| compound | functional | remark | result |
|---|---|---|---|
| amorphous Ni61Au22P17 | r2SCAN meta-GGA | a learned potential made the glass; the alloy has partly unmixed; this method failed its lab check | total thermal conductivity at 300 K 7.03 W/(m K); electronic thermal conductivity at 300 K 6.48 W/(m K); vibrational thermal conductivity at 300 K 0.55 W/(m K) |
| glassy Ge₃₀Sb₁₃Se₄₄.₅S₁₂.₅ | r2SCAN+D3 | a learned potential made the glass | formation energy -0.175 eV/atom |
| glassy 50.4Al₂O₃–34.6BaO–15SiO₂ (mol%) | r2SCAN+rVV10 | a learned potential made the glass | density 3.617 g/cm³; Young's modulus 76.542 GPa; mean coordination of the cations 4.960; mean bond length 2.151 Å; formation energy -3.227 eV/atom |
| glassy Si₀.₇₅Al₀.₂₅O₁.₃₆₄N₀.₃₄₁ | r2SCAN+rVV10 | a learned potential made the glass | harmonic heat capacity (500 K) 0.977 J/(g K); harmonic heat capacity (600 K) 1.04 J/(g K) |